Simulation summary

formula	space group	system	method	remark	lowest H ion impact energy that can deliver the threshold recoil for any residual damage [eV]	lowest He ion impact energy that can deliver the threshold recoil for any residual damage [eV]	lowest B ion impact energy that can deliver the threshold recoil for any residual damage [eV]	lowest F ion impact energy that can deliver the threshold recoil for any residual damage [eV]	lowest Ar ion impact energy that can deliver the threshold recoil for any residual damage [eV]	lowest As ion impact energy that can deliver the threshold recoil for any residual damage [eV]
MgO	Fm-3m	recoiling O atom, bonded to 6 Mg, 184-atom cell at 0 K, kicked along [0.63 1 -0.58], 40° from pointing at a bonded neighbour, on a line that passes 0.9 Å from the Mg atom 3.5 Å ahead	r2SCAN molecular dynamics	this method missed its lab check in oxides; from the kinematics of one head-on collision with a free atom	347	121	80.5	78.1	94.9	134
IGZO	-	recoil event initiated on the oxygen sublattice, layered, Ga/Zn-ordered, axes b < a < c, PKA bonded to 1 Ga and 3 In, 182-atom supercell, 0 K, recoil ~3° off [010], 43° from the closest bond direction, impact parameter 0.2 Å to the O atom 3.3 Å ahead	r2SCAN molecular dynamics	this method missed its lab check in oxides; may be off, as a trajectory didn't conserve energy well; may depend on the k-points and the cell's size; from the kinematics of one head-on collision with a free atom	67.3	23.4	15.6	15.1	18.4	25.9
gallium(III) phosphide	F-43m	recoil event initiated on the gallium sublattice, T = 0 K, N = 144 atoms, CN = 4 (P), PKA direction [1 1 0.17], 28° off the PKA→P bond vector, impact parameter b = 0.5 Å to Ga 3.8 Å ahead	r2SCAN molecular dynamics	not checked against measurements; the atoms were still rearranging at a trajectory's end; from the kinematics of one head-on collision with a free atom	609	167	73.6	50.8	36.9	34.2
molybdenum disulphide	-	recoil event initiated on the sulfur sublattice, 2H polytype, 3-fold Mo-coordinated, 150-atom supercell at 0 K, r2SCAN+rVV10 lattice constants, recoil ~3° off a bond axis, pointing towards that neighbour, 3° from the nearest bond direction, 47° from the c axis, impact parameter 0.1 Å to the Mo atom 2.4 Å ahead	r2SCAN molecular dynamics	not checked against measurements; from the kinematics of one head-on collision with a free atom	200	60.0	31.4	25.4	24.0	28.2
silicon dioxide	-	recoil event initiated on the silicon sublattice, low-quartz structure, struck atom bound to 4 O, 0 K box of 180 atoms, launched ca. 3° off the [0001] direction and 42° off a direct hit on a bonded atom, O lying 4.3 Å ahead at a lateral offset of 0.9 Å	r2SCAN molecular dynamics	this method missed its lab check in oxides; a lower window of damage may have been missed; from the kinematics of one head-on collision with a free atom	335	103	55.8	46.5	46.2	56.5
As2GaIn	-	recoil event initiated on the indium sublattice, CuAu-ordered ZB, knock-on atom with 4 As neighbours, 144-atom box at 0 K, near-[-1-1-1] recoil (≈3° off), 67° off the nearest bond, undeflected path passing 2.1 Å from the As atom 4.3 Å ahead	r2SCAN molecular dynamics	not checked against measurements; may be off, as a trajectory didn't conserve energy well; from the kinematics of one head-on collision with a free atom	252	66.7	27.6	17.8	11.3	9.09